ScIn2AlN4 (space group R3m) (+2% biaxial strain in the (0001) plane, other dimensions held) was studied in GW (G₀W₀@PBEsol), where its calculated smallest direct gap equals 2.257 eV. ZnB2O4 (space group C2/c) was studied in HISS, where its calculated smallest direct gap equals 8.050 eV, its hole mass (harmonic mean over directions) equals 1.422 m_e, its shear modulus (Hill average) equals 68.26 GPa, its Young's modulus (Hill average) equals 170.3 GPa, its Poisson's ratio (Hill average) equals 0.248 and its longitudinal speed of sound in a polycrystal equals 6.749 km/s. Within DFT (LDA), BaSb2As2O11 (space group R-3m) is found to have a calculated smallest direct gap of 1.053 eV. Within DFT-PBEsol, half-Heusler YNiBi (space group F4̄3m) (remark: doubtful) is found to have a calculated smallest direct gap of 0.753 eV.